Computed values

Σ73 (981)[-111] symmetric tilt grain boundary in fcc Al by RPBE (remark: the same calculation in r2SCAN missed its lab check; a lower structure may exist; may depend on the cell's size) -> E_GB 0.318 J m-2
asymmetric 48.6° grain boundary (2 -5 0)/(-14 -1 8) (Σ87) in bcc Mo by DFT-PBEsol (remark: not checked against measurements) -> E_GB 2.25 J m-2
the Σ21 (4-21)[11-2] symmetric tilt grain boundary in fcc Cu by DFT-r2SCAN (remark: this method missed its lab check) -> E_GB 0.874 J m-2, area-normalized excess volume 0.24 angstrom
Σ11 (554)/(-1-18)[1-10] asymmetric tilt grain boundary in bcc W by RPBE (remark: the same calculation in r2SCAN missed its lab check) -> E_GB 2.527 J m-2
Σ33 (225)[1-10] symmetric tilt grain boundary in bcc Ta by DFT-r2SCAN (remark: this method missed its lab check; may depend on the cell's size) -> E_GB 1.021 J m-2, area-normalized excess volume 0.21 angstrom
asymmetric 54.0° grain boundary (-2 -11 8)/(-4 -1 2) (Σ63) in fluorite CoSi2 by DFT-PBEsol (remark: not checked against measurements; may depend on the cell's size) -> E_GB 1.26 J m-2
Σ41 (910)[001] symmetric tilt grain boundary in fcc Rh by DFT-PBEsol (remark: the same calculation in r2SCAN missed its lab check) -> E_GB 1.605 J m-2
twin boundary on (10-12) in WC-type MoP by DFT-r2SCAN (remark: not checked against measurements) -> E_GB 1.360 J m-2, BFV (boundary free volume per unit area) 0.08 angstrom
asymmetric 43.2° grain boundary (5 -8 4)/(-10 -2 1) (Σ35) in CsCl-type RuAl by RPBE (remark: not checked against measurements) -> E_GB 1.54 J m-2
Σ33 symmetric tilt boundary with boundary plane (225) and tilt axis [1-10] in CsCl-structured IrAl by DFT-PBEsol (remark: not checked against measurements) -> E_GB 1.322 J m-2
(214) twin boundary in MoSi2 with the C11b structure by DFT-PBEsol (remark: not checked against measurements) -> E_GB 2.091 J m-2
90.0° [110] (-1 1 0)/(0 0 -1) ATGB in NiAl (CsCl structure) by RPBE (remark: not checked against measurements) -> E_GB 1.05 J m-2